First-principles data

Crystal & System & Method & Remark & Result \\
\hline
tungsten at the (101̄1)[12̄10] symmetric tilt grain boundary in hcp ruthenium & one solute atom per 0.66 nm² & r²SCAN & not checked against measurements & free-surface segregation energy from a substitutional site in bulk Ru (negative if bound) (solute at its most stable site on either fracture surface) -0.30 eV \\
interfacial P at coincident Ru(0001)/low-quartz SiO₂(0001) (O-terminated) & one solute atom per 0.82 nm², matched at 13:4 surface cells, rotated by 13.9°, SiO2 strained by -0.9% and -0.9% & r²SCAN & not checked against measurements; an idealized interface, with no sites tried inside the SiO2; the fracture surfaces are metastable; the bare oxygen-rich face may have a lower form & free-surface segregation energy from a substitutional site in bulk Ru (negative if bound) (solute on the Ru fracture surface) -2.62 eV \\